DFT results

Crystal & Symmetry & Functional & Result \\
\hline
Zn2Al2Sn & I4/mmm & DFT-r2SCAN & interband imaginary permittivity ε″ at 3 eV 11; interband imaginary permittivity ε″ at 5 eV 1.9 \\
La2SnSb4 & P-4m2 & r²SCAN+rVV10 & interband imaginary permittivity ε″ at 3 eV 16; interband imaginary permittivity ε″ at 5 eV 9.3 \\
V3Cr3Si2 & R32 & DFT-r2SCAN & interband imaginary permittivity ε″ at 0.5 eV 71; interband imaginary permittivity ε″ at 0.75 eV 64; interband imaginary permittivity ε″ at 1 eV 54; interband imaginary permittivity ε″ at 1.25 eV 45; interband imaginary permittivity ε″ at 1.5 eV 40; interband imaginary permittivity ε″ at 2 eV 38 \\
YMgPt2Ge2 & P-3m1 & DFT-r2SCAN & interband imaginary permittivity ε″ at 0.5 eV 20; interband imaginary permittivity ε″ at 0.75 eV 31; interband imaginary permittivity ε″ at 1 eV 25; interband imaginary permittivity ε″ at 1.25 eV 17; interband imaginary permittivity ε″ at 1.5 eV 16; interband imaginary permittivity ε″ at 2 eV 9.6 \\